CaRuIrP$_{2}$ (space group I$\bar{4}$m2, tetragonal), recoil-free γ-ray resonance absorption by iridium-193
functional: r²SCAN
ΔE$_{Q}$(Ir): 0.11 mm/s
electric field gradient (EFG) V$_{zz}$ at iridium nuclei: 0.69 ×10²¹ V/m²
asymmetry parameter of the electric field gradient at Ir: 0.00

CdC4N2H4Cl2 (space group C2/m), holes
functional: HSE06 + spin-orbit coupling
thermoelectric power (TEP) at 900 K with doping of 1e+18 per cubic centimetre: 783 μV K⁻¹
thermoelectric power (TEP) at 900 K with doping of 1e+19 per cubic centimetre: 585 μV K⁻¹
thermoelectric power (TEP) at 900 K with doping of 1e+20 per cubic centimetre: 387 μV K⁻¹
thermoelectric power (TEP) at 900 K with doping of 1e+21 per cubic centimetre: 193 μV K⁻¹

CaYCuS$_{3}$ (space group Cmcm, orthorhombic), holes
functional: HSE06 + spin-orbit coupling
thermoelectric power (TEP) at 600 K with doping of 1e+18 per cubic centimetre: 641 μV K⁻¹
thermoelectric power (TEP) at 600 K with doping of 1e+19 per cubic centimetre: 444 μV K⁻¹
thermoelectric power (TEP) at 600 K with doping of 1e+20 per cubic centimetre: 258 μV K⁻¹
thermoelectric power (TEP) at 600 K with doping of 1e+21 per cubic centimetre: 115 μV K⁻¹

Mg0.875Mn0.125Te (space group P63mc), random alloy
functional: r²SCAN+rVV10
spin magnetisation per atom: 0.00 μB per atom